Simulation summary

| compound | symmetry | case | method | result |
|---|---|---|---|---|
| SnSTe | P2/m | - | r²SCAN+rVV10 | avg. 1NN shell distance (Sn site) 2.631 Å |
| L12 Pt3Ag | - | +2.25% uniaxial strain along [111], other dimensions held | DFT-PBEsol | density of states within about 0.2 eV of the Fermi energy 0.944 states/eV per atom; average Fermi velocity 4.118 10⁵ m/s; energy relative to the unstrained structure 8.156 meV per atom; σ_uniaxial (tensile > 0) 7.372 GPa |